According to rev-vdW-DF2, supported Mn_4 cluster on bare β-phase Si3N4(0001) (lowest-energy geometry found, no chemical reaction with the support) (remark: the same calculation in r2SCAN+rVV10 missed its lab check; its magnetic state differs between methods; the surface is metastable, as it has a lower form; the flat form isn't level) has a cluster binding energy per atom vs. separated adatoms on the surface (positive = bound) of -0.39 eV, a mean adsorption energy per atom relative to free atoms (positive = exothermic) of 3.87 eV and a fragmentation energy into adsorbed clusters of 2 and 2 atoms of 0.64 eV.

According to rev-vdW-DF2, atomic I adsorbed on Ru/Si-terminated CsCl-type RuSi(110) precovered with 3.1 PF3 per nm² (0.97 nm² cell) (remark: this method missed its lab check on clean surfaces) has an E_ads (negative if bound) of -2.64 eV and an adsorption energy relative to that on the clean surface (positive = destabilized) of 0.09 eV.

At the DFT-r2SCAN level, an antimony–gallium divacancy (V_Sb–V_Ga) in GaSb (defect charge of -2) (remark: such values missed their lab check, which had only other elements; one k-point can split like atoms by about 0.3 eV) shows an initial-state Ga 2p core-level binding-energy shift relative to the perfect crystal, averaged over 3 atoms 5.3 Å from the defect center of -0.49 eV.

According to r2SCAN ΔSCF on r2SCAN+rVV10 geometries, an O atom (bonded to C, and to Si of the surface) of intact adsorbed acetic acid on 4H-SiC slab with a bare (11-20) face (surface coverage 0.93 nm⁻²) (remark: at best metastable, as a reacted form is lower) has a binding energy Eb of the oxygen 1s level with respect to the vacuum level of the surface without adsorbates (calibrated to one measured line) of 536.80 eV.

According to PBEsol on r2SCAN geometries, interstitial Mg diffusion in ZrSi2 (Cmcm) (with b the longest axis and c the shortest) (remark: not checked against measurements) has an in-plane migration barrier, (010) plane of 1.12 eV, an Em (3D) of 1.67 eV and a transition-state solution energy of Mg, highest saddle, vs. elemental bulk Mg of 4.57 eV.

At the rev-vdW-DF2 level, an ordered monolayer of the thiol C6H6S (R-SH → RS* + ½ H2, R = phenyl) on clean β-Mo2N(001) (Γ = 3.69 molecules nm⁻², 2/cell) (remark: r2SCAN+rVV10's magnetism here may be an artefact; a ring has leant over, and binds through its carbons) shows an average number of bonds formed with the substrate of 5 per molecule, an average length of the bonds between the molecule's sulfur and surface molybdenum of 2.57 angstrom and an average length of the bonds between the molecule's carbon and surface molybdenum of 2.46 angstrom.

According to transition-state theory on r2SCAN+rVV10, the reaction SiH3Cl(g) → SiH2Cl* + H* (dissociative adsorption) at facing atoms of two dimer rows (bare Si and bare Si) on pristine Si(001)(2×1) (computational cell spanning 2.36 nm^2) (remark: this method missed its lab check on barriers) has a lg(k/s⁻¹) for passage over the barrier from the adsorbed state at 800 °C of 10.9 and a lg(k/s⁻¹) for passage over the barrier from the adsorbed state at 1000 °C of 11.0.

According to DFT-HSE06, the complex formed by the H interstitial and substitutional Ta on the Zr site (H_i–Ta_Zr) in baddeleyite (ZrO2) (ground-state structure at each charge state q) (remark: the pair may not be bound; not checked against measurements) has a (+2/0) charge transition level above the VBM at -1.5% hydrostatic volume change of 3.751 eV, a (+2/0) charge transition level above the VBM at +1.5% hydrostatic volume change of 3.756 eV, an ε(+2/0) − E_VBM at -2% biaxial (001) strain of 3.881 eV, an ε(+2/0) − E_VBM at +2% biaxial (001) strain of 3.684 eV, a Fermi level above EV at which the stable charge state changes between +2 and 0, at -1% strain under uniaxial stress along [100] of 3.778 eV and a Fermi level above EV at which the stable charge state changes between +2 and 0, at +1% strain under uniaxial stress along [100] of 3.710 eV.

At the DFT-r2SCAN level, one excess Mn atom in hydrogenated a-SiCN at 39 at.% H (q = +2, EF = Eg/2 above the VBM, average of the lowest-energy sites of all cells) (remark: not checked against measurements; the glass is a bond-switching model; the glass settled further in some cells) shows a heat of solution relative to bulk Mn of 2.90 eV and a dissolution energy with respect to a free Mn atom of -0.32 eV.

According to r2SCAN+rVV10, the reaction SiH2CH3* + H* → SiH2* + CH4(g) (elimination from an adsorbed fragment; the group's CH3 leaves with the other site's H) at neighbouring atoms of two dimers in one row (Ge-SiH2CH3 and Ge-H) on H-terminated Ge(001)-(2×1) except at the reaction site (2.56 nm² simulation cell) has an E_ZPE(TS) − E_ZPE(initial state) of -0.07 eV.

According to ωB97M-V//ωB97X-D3(BJ), the gas-phase protolysis NbCl5 + CH3CH2OH → Nb(CH3CH2O)Cl4 + HCl (remark: this method missed its lab check on activation energies) has a ΔH‡ (298 K, singlet path, vs. separated reactants) of -11.6 kJ/mol.

At the RPBE on r2SCAN geometries level, Mn diffusion via vacancies in MoP (P-6m2) (replacing molybdenum, with a molybdenum-site vacancy as its partner) (remark: not checked against measurements; activation energies built on it missed their lab check) shows an in-plane migration barrier, (001) plane of 3.61 eV, an upper limit on the migration energy for diffusion in all three dimensions of 4.91 eV and a highest transition-state energy among the impurity hops, referenced to the ground-state impurity–vacancy complex of 1.58 eV.